Computed values

Q: What does DFT (PBEsol) give for tetragonal MnPdSb (I-4m2) (on the lattice of CuMnSb)?
A: The N(E) within ~0.4 eV of EF is 0.474 states/eV per atom and the maximum spin magnetic moment on a single atom is 3.785 Bohr magnetons.
Measurements on unstrained MnPdSb (half-Heusler, F-43m) find an ordered moment of 3.95 μB (for Mn, spin moment only, XMCD sum rules).

Task: estimate the r2SCAN meta-GGA result for rhombohedral FeSe (R-3m).
Answer: N(E) within ~0.4 eV of EF 0.655 states/eV per atom and maximum spin magnetic moment on a single atom 3.089 Bohr magnetons

Q: What does DFT (PBEsol) give for trigonal SnSi11 (P3m1) (on the lattice of GeSi11) (remark: doubtful)?
A: The N(E) within ~0.4 eV of EF is 0.081 states/eV per atom.

Q: What does DFT (PBEsol) give for Au5CuSn6 (P-3m1) (+1.6% biaxial strain in the (0001) plane, other dimensions held)?
A: The N(E) within ~0.4 eV of EF is 0.346 states/eV per atom, the strain energy is 6.918 meV atom⁻¹ and the direction-averaged in-plane stress σip (positive for tension) is 2.971 GPa.